Computed values

Q: What does RS-DDH give for the neutral tellurium vacancy (V(Te)) in K2BeGeTe4 [I-4] (32-atom cell)?
A: The computed largest gap near EF is 1.795 eV and the computed electronic gap between occupied and empty levels is 1.795 eV.

Task: estimate the HSE06 result for neutral chlorine on the bromine site (Cl(Br)) (site 2 of 3) in OsClBr3 [Cc] (30-atom cell).
Answer: computed largest gap near EF 0.926 eV, computed electronic gap between occupied and empty levels 0.926 eV, total magnetic moment per cell 12 μ_B and maximum local spin moment 1.516 μ_B

Q: What does LDA give for a freestanding sheet of SbBO3?
A: The computed largest gap near EF is 3.726 eV and the computed electronic gap between occupied and empty levels is 3.726 eV.

Task: estimate the HSE06 result for a sheet of WMoS3Se.
Answer: computed largest gap near EF 2.154 eV and computed electronic gap between occupied and empty levels 2.154 eV